Simulation summary

With transition-state theory on ωB97M-V//r²SCAN+rVV10, we obtain for bis(ethylcyclopentadienyl)ruthenium adsorbed on a full inhibitor layer of butyltrihydroxysilane (bound by Si(nBu)(OH)3 + NH2* → SiC4H11O3* + NH3; 3.4 per nm²), less one molecule per cell, on amorphous Si3N4, surface groups: 4.3 NH2/nm² + 4.3 NH/nm² (simulation cell cross-section 1.16 nm²) (remark: not checked against measurements; one patch of a glass that a learned potential made; the reference layer relaxed to a lower form; the slab has a lower form; with estimated vibrations) a Arrhenius activation energy of molecular desorption (250 °C) of 1.30 eV, a log10 of the rate constant of molecular desorption in s⁻¹ (150 °C) of 2.7, a log10 of the rate constant of molecular desorption in s⁻¹ (250 °C) of 5.7 and a log10 of the rate constant of molecular desorption in s⁻¹ (350 °C) of 7.7.
With transition-state theory on optB88-vdW//r²SCAN+rVV10, we obtain for pentanenitrile adsorbed on bare Ru(0001) (1.01 nm² cell) (remark: not checked against measurements) a Arrhenius activation energy of molecular desorption (250 °C) of 2.03 eV, a log10 of the rate constant of molecular desorption in s⁻¹ (150 °C) of -5.5, a log10 of the rate constant of molecular desorption in s⁻¹ (250 °C) of -0.8, a log10 of the rate constant of molecular desorption in s⁻¹ (350 °C) of 2.3 and a log10 of the rate constant of molecular desorption in s⁻¹ (450 °C) of 4.6.
With transition-state theory on r²SCAN+rVV10, we obtain for tetrakis(dimethylamido)hafnium adsorbed on a full inhibitor layer of butylphosphonic acid (bound by BuPO3H2 + OH* → PC4H10O3* + H2O; 3.4 per nm²), less one molecule per cell, on amorphous SiO2 with 4.1 OH/nm² (simulation cell cross-section 1.45 nm²) (remark: not checked against measurements; one patch of a glass that a learned potential made; the slab has a lower form; with estimated vibrations) a Arrhenius activation energy of molecular desorption (250 °C) of 1.27 eV, a log10 of the prefactor of molecular desorption in s⁻¹ (250 °C) of 22.3, a log10 of the rate constant of molecular desorption in s⁻¹ (150 °C) of 7.1, a log10 of the rate constant of molecular desorption in s⁻¹ (250 °C) of 10.0 and a log10 of the rate constant of molecular desorption in s⁻¹ (350 °C) of 12.0.
Calculations on isopropoxodimethylaluminium adsorbed on a full inhibitor layer of bis(dimethylamino)dimethylsilane (bound by SiMe2(NMe2)2 → SiC4H12N* + C2H6N*; 1.3 per nm²) on bare W(110) (1.48 nm² cell) with transition-state theory on r²SCAN+rVV10 (remark: not checked against measurements; with estimated vibrations) yield a Arrhenius activation energy of molecular desorption (250 °C) of 0.53 eV, a log10 of the prefactor of molecular desorption in s⁻¹ (250 °C) of 17.6, a log10 of the rate constant of molecular desorption in s⁻¹ (150 °C) of 11.3 and a log10 of the rate constant of molecular desorption in s⁻¹ (250 °C) of 12.5.
Calculations on bis(ethylcyclopentadienyl)ruthenium adsorbed on a full inhibitor layer of trimethoxy(propyl)silane (bound by Si(nPr)(OMe)3 + H* → SiC5H13O2* + CH4O; 2.5 per nm²), less one molecule per cell, on amorphous HfO2 with 6.7 OH/nm² (simulation cell cross-section 1.19 nm²) with transition-state theory on optB88-vdW//r²SCAN+rVV10 (remark: not checked against measurements; one patch of a glass that a learned potential made; with estimated vibrations) yield a Arrhenius activation energy of molecular desorption (250 °C) of 1.15 eV, a log10 of the rate constant of molecular desorption in s⁻¹ (150 °C) of 4.5, a log10 of the rate constant of molecular desorption in s⁻¹ (250 °C) of 7.1 and a log10 of the rate constant of molecular desorption in s⁻¹ (350 °C) of 8.9.
Calculations on tricarbonyl(cycloheptatriene)molybdenum adsorbed on a full inhibitor layer of butylphosphonic acid (bound by BuPO3H2 + OH* → PC4H10O3* + H2O; 5.4 per nm²), less one molecule per cell, on amorphous Al2O3 with 7.2 OH/nm² (simulation cell cross-section 1.11 nm²) with transition-state theory on r²SCAN+rVV10 (remark: not checked against measurements; one patch of a glass that a learned potential made; the reference layer relaxed to a lower form; the slab has a lower form; with estimated vibrations) yield a Arrhenius activation energy of molecular desorption (250 °C) of 0.64 eV, a log10 of the prefactor of molecular desorption in s⁻¹ (250 °C) of 17.9, a log10 of the rate constant of molecular desorption in s⁻¹ (150 °C) of 10.2, a log10 of the rate constant of molecular desorption in s⁻¹ (250 °C) of 11.7 and a log10 of the rate constant of molecular desorption in s⁻¹ (350 °C) of 12.7.
With transition-state theory on optB88-vdW//r²SCAN+rVV10, we obtain for 1,3-diisopropylimidazol-2-ylidene adsorbed on clean (110) surface of molybdenum (simulation cell cross-section 1.12 nm²) (remark: not checked against measurements) a Arrhenius activation energy of molecular desorption (250 °C) of 3.45 eV, a log10 of the rate constant of molecular desorption in s⁻¹ (150 °C) of -21.7, a log10 of the rate constant of molecular desorption in s⁻¹ (250 °C) of -13.8, a log10 of the rate constant of molecular desorption in s⁻¹ (350 °C) of -8.5 and a log10 of the rate constant of molecular desorption in s⁻¹ (450 °C) of -4.7.